When decohesion at a (111) layer of silver atoms substituting for copper in Cu [No. 225] (Γ_Ag = 6.03 nm⁻² (1 per 3 primitive 2D cells), cell charge q = 0, cleaved between atomic planes spaced by 2.06 Å) is calculated with r2SCAN+rVV10 on r2SCAN geometries (remark: the same calculation in r2SCAN missed its lab check), the segregation energy per Ag atom from the bulk to the relaxed fracture surface (negative for an embrittler) is -0.54 eV and the relative shift of the relaxed separation work from the pure-crystal value is -14.0 %.